When Pd2Ni (space group I4/mmm) (spins ferromagnetic) is calculated with PBEsol, the volume is 13.3 A^3/atom. When orthorhombic MnGe2SSe2 (space group Imm2) is calculated with r2SCAN, the net spin moment is 0.83 μ_B/atom.